According to rev-vdW-DF2, the band of the umbrella of SiH3 bonded to Si (one mode per cell) at the reacting site after the step Si2H6(g) → Si2H5* + H* (at the two atoms of one dimer (bare Si and bare Si)) on H/Si(001)-(2×1) (fully covered apart from the reacting sites) (2.4 nm² cell) (remark: not checked against measurements; the product may have lower forms) has an out-of-plane IR intensity per cell of 5.7 km/mol.
According to rev-vdW-DF2, the band of the scissor of NH2 bonded to Hf and Si (one mode per cell) at the reacting site after the step N-H* + Hf(NEtMe)4 → N-Hf(NEtMe)3* + HNEtMe on NH2-functionalized (101) face of α-cristobalite SiO2 (4.9 groups/nm²) (1.6 nm² cell) (remark: not checked against measurements; one of several forms of this termination; the product may have lower forms) has an out-of-plane IR intensity per cell of 7.4 km/mol.